First-principles data

r2SCAN+U gives tetragonal Ti$_2$SiO$_5$ (I4$_1$/amd) a cell volume per atom of 11.8 Å^3/atom.